YSc2Al6 (P6/mmm, #191) | HSE06 | elastic tensor component C33 114.2 GPa | elastic tensor component C44 79.39 GPa | ν (Hill average) 0.177 | longitudinal wave speed c_L in a polycrystal 7.310 km/s | transverse elastic wave velocity in the polycrystal 4.577 km/s | θ_D from the mean sound velocity 560.3 K